AM05 run on pyrite-type silica in Pa-3, P = 6 GPa finished: static ε_r = 13.9 [experimental value: SiO2 (phase not stated) at ambient pressure: static permittivity = 3.9]
DFT-r2SCAN run on ClCsF in I4/mmm finished: static ε_r = 9.3